| Crystal | Space group | Method | Result |
|---|---|---|---|
| CrRuIr2 | P4/mmm | r2SCAN+SOC | Ru orbital magnetic moment (spin quantization axis along c) 0.062 μ_B; Ir orbital magnetic moment (spin quantization axis along c) 0.064 μ_B; orbital contribution to the Ru magnetic moment with spins oriented along the a axis 0.088 μ_B; orbital contribution to the Ir magnetic moment with spins oriented along the a axis 0.068 μ_B |
| Ti$_{2}$FeNiPt$_{2}$Al$_{2}$ | P$\bar{4}$m2 | r2SCAN+SOC | Fe orbital magnetic moment (spin quantization axis along c) 0.018 μ_B; orbital contribution to the Fe magnetic moment with spins oriented along the a axis 0.019 μ_B |
| VNi4Ir | C2/m | r2SCAN+SOC | orbital magnetic moment of vanadium with spins along [1 0 −0.06] -0.003 μ_B; orbital magnetic moment of iridium with spins along [1 0 −0.06] 0.016 μ_B; Ir orbital moment for magnetization along the b axis 0.041 μ_B |
| Sc3Zr3MnSb2 | P-62m | r2SCAN+SOC | Sc orbital magnetic moment (spin quantization axis along c) -0.006 μ_B; Mn orbital magnetic moment (spin quantization axis along c) 0.012 μ_B; orbital contribution to the Sc magnetic moment with spins oriented along the a axis -0.007 μ_B; orbital contribution to the Mn magnetic moment with spins oriented along the a axis 0.006 μ_B |
| TaWMn4 | P-3m1 | r2SCAN+SOC | orbital magnetic moment of tantalum with spins along [−0.13 −0.26 1] 0.003 μ_B; orbital magnetic moment of tungsten with spins along [−0.13 −0.26 1] -0.019 μ_B; orbital magnetic moment of tantalum with spins along [0.50 1 0.08] 0.003 μ_B; orbital magnetic moment of tungsten with spins along [0.50 1 0.08] -0.014 μ_B |
| Ba$_{4}$Sb$_{2}$N | I4/mmm | r2SCAN+SOC | N orbital magnetic moment (spin quantization axis along c) -0.021 μ_B |
| FeRh$_{4}$Zn$_{2}$Si | P4/mmm | r2SCAN+SOC | Fe orbital magnetic moment (spin quantization axis along c) 0.060 μ_B; Rh orbital magnetic moment (spin quantization axis along c) 0.012 μ_B; orbital contribution to the Fe magnetic moment with spins oriented along the a axis 0.056 μ_B; orbital contribution to the Rh magnetic moment with spins oriented along the a axis 0.013 μ_B |
| VWCrRh$_{9}$ | R3m | r2SCAN+SOC | Cr orbital magnetic moment (spin quantization axis along c) 0.013 μ_B; orbital contribution to the Cr magnetic moment with spins oriented along the a axis 0.009 μ_B |